Computed values

Bi2O7Sr2 in Imma, No. 74; DFT-r2SCAN; maximum polar-mode LO frequency ωLO: 645 cm⁻¹
GeO3Sn in R-3, No. 148; DFT-r2SCAN; maximum polar-mode LO frequency ωLO: 882 cm⁻¹
Y2FeCrO6 in P21/c; r²SCAN+U and HSE06; maximum polar-mode LO frequency ωLO: 697 cm⁻¹
ferrous pseudobrookite (FeTi2O5); r²SCAN+U and HSE06; maximum polar-mode LO frequency ωLO: 860 cm⁻¹